Simulation summary

formula & symmetry & functional & energy of formation [eV/atom] & experiment \\
\hline
Cs2TlAs7 & P212121 & r²SCAN+rVV10 & -0.34 & - \\
BeAl$_{2}$Ta$_{2}$O$_{9}$ & R$\bar{3}$c & HSE & -2.96 & - \\
ordered Mg$_{0.5}$Zn$_{0.5}$Sb$_{2}$ & F222 & r²SCAN+rVV10 & -0.11 & - \\
rhombohedral perovskite BaCeO$_{3}$ & - & r²SCANh & -3.43 & BaCeO3 (Pnma): formation enthalpy -1686.5 kJ/mol (298.15 K, calorimetry) \\